1. tetragonal Al2SbAs in P-4m2, ordered P-4m2 structure: PET-OMAD-S+D3(BJ) (machine-learned potential) V/N 25.1 Å³ per atom
2. orthorhombic SnBe2SiN4 in Aem2: SevenNet-0+D3(BJ) (machine-learned potential) bulk modulus B 190 GPa